Simulation summary

Crystal & Space group & System & Functional & Remark & Result \\
\hline
ordered Hf0.5Zr0.5O2 & Pc, #7 & N substituting for O (site 2 of 4), 12.5% N & r2SCAN & - & lattice constant a 5.137 Å; lattice constant b 5.225 Å; lattice constant c 5.337 Å; mean distance from the doped site to its 4 nearest neighbours 2.260 Å; change in volume per atom 1.740 % \\
MgGeN2 & P3m1, #156 & (11-20) face, 8.0 Å film & SCAN & - & electron affinity 4.1 eV \\
LiFeO2 & I41/amd, #141 & (001) face, 6.1 Å film & PBEsol & - & theoretical band gap 0.0 eV \\
In2VPO8 & Amm2, #38 & - & LDA & doubtful: it includes the strain energy of another functional's geometry & energy of mixing from InVO4 and InPO4 in the Cmcm structure 12.85 meV/atom \\
orthorhombic BaH2 & - & (001) face, 3.9 Å film & PBEsol & - & ionization potential 3.7 eV \\
tetragonal SrTiO3 & I4/mcm, #140 & (100) face, 8.2 Å film & PBEsol & - & surface energy 1.1 J/m² \\
MnNiTi2O6 & R3, #146 & Ga substituting for Ti (site 1 of 2), 1 in 8 & PBEsol & not the ground state & lattice constant a 5.028 Å; lattice constant c 13.81 Å; mean distance from the doped site to its 6 nearest neighbours 2.029 Å; change in volume per atom -0.774 % \\
BiSbV2O8 & P422 & - & PBE+U & doubtful & mean electron mass 0.97 electron masses \\
TiVGe4 & F222, #22 & (110) face, 8.6 Å film & PBE & - & mean distance to the nearest neighbour 2.551 Å; distance between the film's outermost nuclei 7.818 Å; shortest distance between two atoms 2.517 Å \\
Tl2TiF6 & P-3m1, #164 & (11-20) face, 11.8 Å film & PBEsol & - & surface energy 0.2 J/m² \\
Nb2N3 & P-3m1, #164 & (10-10) face, 5.2 Å film & LDA & doubtful & density of states within about 0.2 eV of the Fermi level 0.181 states/eV per atom \\
AuCuSn2 & P-6m2, #187 & - & PBEsol & - & density of states within about 0.2 eV of the Fermi level 0.345 states/eV per atom \\
InGa2Al3As5P & Cm, #8 & - & PW91 & doubtful: it includes the strain energy of another functional's geometry & energy of formation -0.4 eV per atom \\
TaWMoS6 & - & sheet & r2SCAN & - & density of states within about 0.4 eV of the Fermi level 0.269 states/eV per atom \\
CaHF & F-43m & (110) surface, 7.6 Å film & PBE+D3(BJ) & - & electron affinity 0.7 eV \\
Ti2Si3C5 & P3m1, #156 & neutral Si vacancy (site 1 of 3), 30-atom cell & r2SCAN & - & theoretical gap between filled and empty levels 0.000 eV \\
HfTaNbC3 & Imm2, #44 & - & r2SCAN & - & density of states within about 0.2 eV of the Fermi level 0.278 states/eV per atom \\
InGaPAs & Pm & (010) surface, 10.2 Å film & PBEsol & - & surface energy 0.6 J/m² \\
beta-Ge3N4 & P63/m & neutral Ge vacancy, 42-atom cell & PBE & - & mean outward shift of the defect site's first shell of neighbours 0.014 Å; largest shift of a host atom 0.321 Å \\
ZrPtSi2 & Pmn21, #31 & (100) face, 6.1 Å film & PW91 & - & work function 4.2 eV \\
Bi4SSe3Te2 & C2/m, #12 & sheet, 1 layer & PET-MAD-S 1.6+D3(BJ) (machine-learned potential) & - & cleavage energy 0.3 J/m² \\
FeCoF4 & Cmmm, #65 & neutral F vacancy (next to 2 Co and 1 Fe), 24-atom cell & RPBE & doubtful: the moment doesn't fit the electron count, so bands are partly filled on this k-mesh & net spin moment of the cell 5.607 μB; largest spin moment on one atom 3.731 μB \\
HfTiVN3 & P-3m1 & - & rSCAN & - & density of states within about 0.4 eV of the Fermi level 0.525 states/eV per atom \\
CsK3Se2S4 & Cm, #8 & - & PBE & - & theoretical band gap 1.1 eV \\